{"formula": "Hf4RhZn", "sg": "P4/mmm", "xc": "TPSS", "theoretical band gap [eV]": 0.00}
{"formula": "HgSiF6 (mercury(II) hexafluorosilicate)", "sg": "R-3", "xc": "r2SCAN+D4+SOC", "theoretical band gap [eV]": 3.67}
{"formula": "Nb2Cu3Ag", "sg": "P-6m2", "xc": "HSE06 hybrid DFT", "theoretical band gap [eV]": 0.00}
{"formula": "Na2SrSiO4", "sg": "I-42m", "xc": "HSE06 hybrid DFT", "theoretical band gap [eV]": 5.58}
{"formula": "MgHfPd", "sg": "P4/nmm", "xc": "HSEsol", "theoretical band gap [eV]": 0.00}
{"formula": "Sr2Nb2O7 (strontium pyroniobate)", "sg": "C2/m", "xc": "r2SCAN-L", "theoretical band gap [eV]": 4.11, "experimental value": "Sr2Nb2O7 (phase not stated): band gap 3.9 eV (indirect, with tail to 3.4 eV, photoelectrolysis quantum efficiency)"}
{"formula": "Y2RuNiZn", "sg": "Imm2", "case": "+1% biaxial strain parallel to (001)", "xc": "mBEEF", "theoretical band gap [eV]": 0.00}
{"formula": "AgAlS2", "sg": "P63/mmc", "xc": "PBE0", "theoretical band gap [eV]": 3.33, "experimental value": "AgAlS2 (chalcopyrite, I-42d): band gap 3.13 eV"}